formula & symmetry & method & mean nearest-neighbour (NN) distance of tungsten for a coordination number of 6 [Å] \\
\hline
WAs$_{4}$ (tungsten arsenide) & C2/c & r²SCAN & 2.539 \\
MnW$_{3}$Fe$_{2}$B$_{4}$ (manganese tungsten iron boride) & Amm2 & PBEsol & 2.311 \\